First-principles data

1. ytterbium-doped zinc blende AlN, 4.17 at.% on the cation sublattice, unstressed, disorder represented by a single Al₄₆Yb₂N₄₈ quasirandom cell: HSE06 on r2SCAN+rVV10 geometries (remark: this method missed its lab check; 4f levels left out) calculated bandgap energy (counting any defect levels) 4.45 eV
2. wurtzite GaN co-doped with Mg (8.33% of cation sites) and Zr (8.33% of cation sites), unstressed, disorder represented by a single Ga₄₀Mg₄Zr₄N₄₈ quasirandom cell: r2SCAN+rVV10 mass density ρ 5.779 g/cc, effective polar phonon frequency perpendicular to the c axis 541 cm^-1, effective polar phonon frequency along c 480 cm^-1
3. otherwise clean silicon(001)-2×1, strained by −3.0% in-plane, reaction H* + H* → H2(g) (recombinative desorption) at neighbouring atoms of two dimers in one row (Si-H and Si-H), A = 2.22 nm² per surface cell: r2SCAN+rVV10 transition-state interatomic distance of the H–H bond made in the reaction 0.89 angstrom, transition-state interatomic distance of the Si–H bond broken in the reaction, smaller of two values 1.90 angstrom, TS bond length of the longer of the two Si–H bonds that are cleaved 2.00 angstrom, lower bound on the magnitude of the imaginary frequency at the transition state 315 cm^-1
4. alpha-arsenic selenide, boron substitutional on selenium (B_Se), occupying 4e with 2 As neighbours at an average 2.41 Å: HSE06 hybrid DFT (remark: a lower state may be missing) ε(+1/-1) − E_v 0.87 eV, E_c − ε(+1/-1) 1.19 eV
5. butanal adsorbed on TiN(111), with a full layer of O in the places of the next N, and H on one O in three, not dissociated, surface concentration 1.08E14 cm-2: vdW-DF2 (remark: not checked against measurements; an idealized termination; at best metastable, as a reacted form is lower in r2SCAN+rVV10) ΔE_ads (negative means binding) -0.68 eV
6. the gas-phase ion-pair formation e⁻ + [Al(NMe2)3]2 → Al(NMe2)3⁺ + Al(NMe2)3⁻ + e⁻: B2GP-PLYP-D3(BJ)//ωB97X-D3(BJ) (remark: not checked against measurements) thermodynamic energy threshold E_thr at 0 K 9.87 eV
7. acac* + NH₃* → Hacac* + NH₂* on Ir(111), Hacac: acetylacetone (enol), acac: acetylacetonate: harmonic transition-state theory on rev-vdW-DF2 (remark: this method missed its lab check on barriers) log10 k_fwd (s⁻¹ per site, unit coverages) at 200 °C 1.4, log10 k_fwd (s⁻¹ per site, unit coverages) at 300 °C 3.2, log10 k_fwd (s⁻¹ per site, unit coverages) at 400 °C 4.4, log10(k_rev/s⁻¹) at 300 °C, per site at unit coverages 7.8
8. MoO₂Cl₂ adsorbed on the Mo(110) surface precovered with 10.7 × 10^14 NH/cm², in-plane cell area 1.12 nm²: r2SCAN+rVV10//rev-vdW-DF2 (remark: the same calculation in rev-vdW-DF2 missed its lab check on clean surfaces; the layer rearranges into a higher form than its reference, and a lower one may exist) binding energy to the surface (negative if bound) -3.17 eV
9. a-SiO₂ surface, OH coverage 4.1 nm⁻², etch step (*O)3SiF + HCl(g) → (*O)2SiClF + *OH (HCl breaking the Si-O back bond), Si site, starting bonds (Å): F 1.58, O 1.60, O 1.61, O 1.63, cell 1.45 nm²: ωB97M-V//r2SCAN+rVV10 with a CCSD(T) cluster correction (remark: not checked against measurements; one patch of a glass that a learned potential made; one site of one small amorphous model; the reference surface relaxed to a lower form; the surface is metastable, as it has a lower form) binding energy of the reactant on the surface before reaction (negative if bound) -0.26 eV, reaction energy from the separated reactants to the product -0.62 eV
10. beta-silicon nitride (space group P6₃/m), arsenic substitutional on silicon (As_Si), total magnetic moment 1 μB for q = -4 and 0 μB for q = -5: HSE06 hybrid DFT (remark: it has rearranged away from the named sites; one charge is never the lowest (negative U); an unsure charge correction; such energies were too low in their lab check) Franck-Condon photoionization energy for electron release from charge -5 1.26 eV, vertical emission energy for radiative hole capture at charge state -5 4.51 eV
11. elementary step Al(CH₃)₂BrCl* + TiBr₃* → Ti(CH₃)Br₃* + Al(CH₃)BrCl* on Al-terminated Al₃Ti(110): rev-vdW-DF2 (remark: this method puts whole depositions too far uphill; the program warned about an electronic state) ΔE of reaction with adsorbates at infinite separation -0.60 eV
12. monoclinic hafnia, fluorine-hydrogen pair (F_O–Hᵢ), charge -1, spin 1/2, on the O site with 3 Hf at a mean 2.08 Å, about C1 symmetry, nucleus: O with 4 Hf at 2.12 to 2.28 Å, 2.12 Å from the atom with the most spin: HSE06 hybrid DFT (remark: this charge is never the stable one) local p-channel spin population (PAW-sphere projection) 0.017 electrons
13. H-saturated Ge(100)-2×1 (two H per dimer, one on each Ge), band of the antisymmetric deformation of CH3 bonded to N (the lower in wavenumber of 2 such; 3 modes per cell) at the reacting site after the step Ge-H* + Hf(NEtMe)4 → Ge-Hf(NEtMe)3* + HNEtMe, in-plane cell area of 1.3 nm²: DFT (PBEsol) (remark: not checked against measurements; the product may have lower forms; rough, from few k-points) infrared intensity per cell, sum of the two in-plane polarizations 80 km/mol
14. Ru substituting for Al at the Σ3 (111)[1-10] symmetric tilt grain boundary in CsCl-type NiAl, one solute atom per 0.57 nm²: DFT (PBEsol) (remark: not checked against measurements) Rice-Wang ΔW_sep per solute, no solute migration to a better surface site after cleavage (< 0 embrittling) 1.18 eV
15. clean Ru(0001), surface Ru atom (bonded to H and 9 Ru, and to C of the adsorbate; level with the adsorbate-free surface's top heavy atom; one of 4 alike) beside intact adsorbed Pt(MeCp)Me3, surface coverage 0.99 nm⁻²: r2SCAN ΔSCF on r2SCAN+rVV10 geometries (remark: its lab check passed, but had no case like this; partly dissociated, with a bond stretched by over 18%; at best metastable, as a reacted form is lower) Ru 3d5/2 core-level binding energy relative to E_F (calibrated against one experimental peak) 279.80 eV, ruthenium 3d5/2 core-electron binding energy shift (ΔCEBE) from the same level in the substrate -0.19 eV, Ru 3d5/2 CLS in the initial-state approximation, relative to the substrate peak -0.21 eV, screening component of the substrate-referenced ruthenium 3d5/2 binding-energy shift 0.02 eV
16. dissociation of gaseous RuF(CO) into RuF and CO: PBE0-D3(BJ)//ωB97X-D3(BJ) (remark: not checked against measurements) bond cleavage energy at 0 K 2.18 eV
17. D022 NbPd₃ (space group I4/mmm), crystal structure from r2SCAN: r2SCAN + Boltzmann transport with a constant relaxation time (remark: this method missed its lab check on Hall coefficients for a constant mean free path) ordinary Hall effect (OHE) coefficient in a weak a-axis magnetic field at 295 K (negative for electrons) 2.66 ×10⁻¹⁰ m³/C, initial slope dρ_H/dB of the ordinary Hall resistivity at 295 K for B ∥ c (negative if electron-like) 4.32 ×10⁻¹⁰ m³/C, directionally averaged low-field Hall coefficient R_0 at T = 295 K 3.21 ×10⁻¹⁰ m³/C
18. hydroxyl-terminated α-Al₂O₃(0001), 15.3 bridging OH per nm², reaction O-H* + TiCl4 → O-TiCl3* + HCl (first ligand exchange), A = 1.37 nm² per surface cell: transition-state theory on HSE06-D3(BJ)//r2SCAN+rVV10 (remark: r2SCAN+rVV10 missed its lab check on barriers; the products lie above the transition state) log10 k_int (k_int in s⁻¹, from an intermediate) at 100 °C 5.5, log10 k_int (k_int in s⁻¹, from an intermediate) at 200 °C 7.1, log10 k_int (k_int in s⁻¹, from an intermediate) at 300 °C 8.2, log10 k_int (k_int in s⁻¹, from an intermediate) at 400 °C 9.0
19. amorphous InGaZnO4 (cooled at 3 K/ps), O atom (neighbours Zn at 2.14 Å (which has 4 O), In at 2.28 Å (6 O), In at 2.30 Å (6 O), In at 2.33 Å (6 O), In at 2.42 Å (6 O)), defect-free, quenched sample 4, 1 eV broadening, energy scale calibrated to ZnO's measured peak: r2SCAN with a full core hole (remark: not checked against measurements; a learned potential made the glass) X-ray absorption cross section at the single peak of the oxygen K edge 1.46 Mb
20. gaseous SiCl(NH2)⁺, doublet, cation of: amidochlorosilicon: ωB97X-D3(BJ) d(Si–Cl) 1.966 angstrom, d(Si–N) 1.643 angstrom, Cl-Si-N bond angle 120 deg
21. a-In–Ga–Zn–O with cation ratio In:Ga:Zn = 1:1:2, Ga atom (bonded to 4 O at 1.83 to 1.86 Å), sample 6, generated by quenching, no defect introduced: LAK on r2SCAN geometries (remark: such values missed their lab check; a learned potential made the glass) ⁷¹Ga QCC (C_Q) -13.9 MHz
22. gas-phase dissociative electron attachment e⁻ + In(CH2tBu)Cl2 → In(CH2tBu)Cl⁻ + Cl: ωB97M-V//ωB97X-D3(BJ) (remark: not checked against measurements) thermodynamic energy threshold E_thr at 0 K 1.88 eV
23. deprotonation of [Ni(C₆H₄O₂)(H₂O)₄] to [Ni(C₆H₄O₂)(OH)(H₂O)₃]⁻ and H⁺ in aqueous solution, ligand, in any protonation state: catecholate: LC-ωPBE-D3(BJ)/SMD//B3LYP-D4 with no outer waters and a literature proton hydration energy (remark: the same calculation in ωB97M-V/SMD missed its lab check; the method's mean absolute error on like measurements is 4.1 log units; a structure keeps a stray imaginary mode) pK_a at 25 °C 16.5
24. monoclinic ZrO₂, space group P21/c, doped with iron (12.5% of cation sites) and containing 3.12% compensating oxygen vacancies, unstressed, disorder represented by a single Zr₂₈Fe₄O₆₂ quasirandom cell: r2SCAN+rVV10 ⟨Z*⟩ of Fe 3.76 e, ⟨Z*⟩ of Zr 5.31 e, ⟨Z*⟩ of O -2.64 e
25. Rh (rhodium metal) (space group Fm3̄m), under [111] uniaxial tensile stress: RPBE (remark: past the first instability in r2SCAN) σ_true (tension, ε = 10%) 27.9 GPa, σ_true (tension, ε = 12.5%) 31.0 GPa, σ_true (tension, ε = 15%) 32.9 GPa, σ_true (tension, ε = 17.5%) 34.0 GPa, σ_true (tension, ε = 20%) 34.4 GPa, σ_true (tension, ε = 22.5%) 34.3 GPa
26. In-Ga-O in the amorphous phase (In:Ga at. ratio 1:5), O atom (bonded to 3 In and 1 Ga; 2.87 Å from the defect) at an O vacancy (charge 0; the missing O was bonded to 2 In and 2 Ga; nearest metals In at 2.0 Å, In at 2.0 Å, Ga at 2.1 Å, Ga at 2.5 Å and Ga at 3.1 Å): r2SCAN meta-GGA (remark: not checked against measurements; a learned potential made the glass; with the core hole its sign may differ) O 1s binding energy shift in the initial-state approximation, relative to the O mean in the pristine film -0.20 eV, initial-state contribution to the O 1s binding energy shift, referenced to the same atom with no defect present -0.11 eV
27. free-standing (101) slab of polar orthorhombic (Pca21) Hf₀.₅Zr₀.₅O₂ with 8 cation layers, polar axis c, Hf and Zr in alternate planes, in-plane lattice relaxed, with areas as cut, with 1 × (OH⁻ added on the positive face and H⁺ added on the negative face) per 37 Å² cell: PBEsol on r2SCAN+rVV10 geometries (remark: not checked against measurements) surface formation energy (mean of both faces, relative to the crystal and free H2O at 0 K) 1.10 J/m^2, excess energy over the bulk monoclinic (P21/c) polymorph and free H₂O molecules at 0 K 370.3 meV per cation, energy of the parent bulk crystal relative to the bulk monoclinic (P21/c) phase 55.2 meV per cation
28. I-transfer step from adsorbed Al(CH₃)₂I to the Cu(111) surface, Al(CH₃)₂I* → Al(CH₃)₂* + I*: harmonic transition-state theory on RPBE//rev-vdW-DF2 (remark: no saddle was found on the path) log10 k_f(200 °C) in s⁻¹ 13.0, log10 k_f(300 °C) in s⁻¹ 13.1, log10 k_f(400 °C) in s⁻¹ 13.1, log10(k_rev/s⁻¹) at 300 °C, per site at unit coverages 12.4, log10 of the reaction probability per incident gas molecule at 300 °C -0.4
29. reaction Al(CH3CH(CH2)CH3)3* → Al(CH3CH(CH2)CH3)2* + CH3CH(CH2)CH3* on Al-terminated θ-CuAl2(001) precovered with 2.7 CH3CH(CH2)CH3 per nm², in-plane cell area 1.83 nm²: harmonic transition-state theory on r2SCAN+rVV10//rev-vdW-DF2 (remark: the same calculation in rev-vdW-DF2 missed its lab check on clean surfaces' barriers; the layer rearranges into a higher form than its reference, and a lower one may exist; the search may have missed a lower arrangement of the layer; no saddle, as the path falls straight to the products; may be too fast, as any rise to the separated fragments isn't counted) log10 of the unblocked reaction probability per gas-surface encounter at 300 °C (no blocking by the layer) 0.0
30. amorphous In-Zn oxide (In:Zn = 1:3), O atom (neighbours Zn at 1.98 Å (which has 4 O), Zn at 1.99 Å (4 O), Zn at 2.06 Å (3 O), In at 2.10 Å (5 O); 2.74 Å from the defect) at an O vacancy (charge 0; the missing O was bonded to 2 In and 2 Zn; nearest metals Zn at 1.6 Å, Zn at 1.8 Å, In at 1.9 Å, In at 2.8 Å and Zn at 2.9 Å), 1 eV broadening, energy scale calibrated to ZnO's measured peak: r2SCAN with half a core hole (remark: such values missed their lab check; a learned potential made the glass) O K-edge absorption threshold (taken at a cross-section of 0.25 Mb) 531.35 eV, intensity-weighted mean energy of the O K-edge absorption (528–548 eV) 538.72 eV, energy position of peak 1 of 3 in the O K-edge X-ray absorption near-edge structure 533.4 eV, position of the 2nd of 3 oxygen K-edge absorption peaks 535.6 eV, O K-edge photoabsorption peak location (no. 3 of 3) 538.9 eV
31. gas-phase reaction Al(CH3CH(CH2)CH3)3 → AlH(CH3CH(CH2)CH3)2 + CH3C(CH2)CH3: ωB97M(2)//PBE0-D3(BJ) (remark: the same calculation in ωB97M-V missed its lab check) reaction enthalpy Δ_rH at T = 298 K 106.5 kJ mol⁻¹
32. sinoite (disilicon dinitride oxide), vacancy on the nitrogen sublattice (V_N), total magnetic moment 0 μB for q = -1 and 1 μB for q = -2: HISS (remark: such values missed their lab check) Franck-Condon photoionization energy for electron release from charge -2 1.64 eV, vertical emission energy for radiative hole capture at charge state -2 5.79 eV